At the HSEsol level, FeNi3 (No. 139) (using the FePd3 cell parameters) shows a calculated energy band gap of 0.00 eV.
According to TM, Sb2S3 (No. 167) (external pressure of 1.5 GPa) has a calculated energy band gap of 0.98 eV. When Sb2S3 (antimonite, Pnma) at ambient pressure is measured, the band gap is 1.7 eV.
According to PBEsol+SOC, CeZnCd (No. 189) has a calculated energy band gap of 0.00 eV.
At the PBEsol+DMFT level, La2FeO4 (No. 69) shows a calculated energy band gap of 0.00 eV.